Calculated properties

Compound; Space group; Theory; Result
InTiS2; R-3m; DFT (r2SCAN); "Vzz at the In nucleus 7.61 ×10²¹ V/m²; EFG asymmetry parameter η at the In site 0.00; absolute value of eQV_zz/h at the indium nucleus 142 MHz; highest nuclear quadrupole resonance frequency of indium 23.7 MHz; Vzz at the Ti nucleus -2.14 ×10²¹ V/m²; EFG asymmetry parameter η at the Ti site 0.00"
V2RhC; R3m; DFT (r2SCAN); "Vzz at the Rh nucleus -0.48 ×10²¹ V/m²; EFG asymmetry parameter η at the Rh site 0.00; Vzz at the C nucleus 0.26 ×10²¹ V/m²; EFG asymmetry parameter η at the C site 0.00"
Y6Sb2AsTe3; C2/m; r²SCAN+rVV10; "Vzz at the Sb nucleus 1.62 ×10²¹ V/m²; EFG asymmetry parameter η at the Sb site 0.80; absolute value of eQV_zz/h at the antimony nucleus 21.3 MHz; highest nuclear quadrupole resonance frequency of antimony 5.82 MHz; Vzz at the As nucleus -1.98 ×10²¹ V/m²; EFG asymmetry parameter η at the As site 0.19"
BaAgGa2Sn; Imm2; DFT (r2SCAN); "Vzz at the Ba nucleus 4.10 ×10²¹ V/m²; EFG asymmetry parameter η at the Ba site 0.47; absolute value of eQV_zz/h at the barium nucleus 23.4 MHz; highest nuclear quadrupole resonance frequency of barium 12.1 MHz; Vzz at the Ag nucleus -3.37 ×10²¹ V/m²; EFG asymmetry parameter η at the Ag site 0.96"